First-principles data

CdZn₃S₂Se₂ (R3m), in the unit cell of MgZn₃S₂Se₂ by DFT (r2SCAN) → mean nearest-neighbour distance 2.390 Å, ⟨dNN⟩ (Cd site, 4-fold coordination) 2.546 Å
Ba2SrSiO5 (I4/mcm) by SG4 (remark: doubtful) → mh* (harmonic average over directions) 1.147 m_e
ZnHgSn₂O₆ (R3) by HSE12+SOC → average volume per atom 11.9 Å³/atom
La₂Cu (Pnnm) by BLYP → average volume per atom 34.2 Å³/atom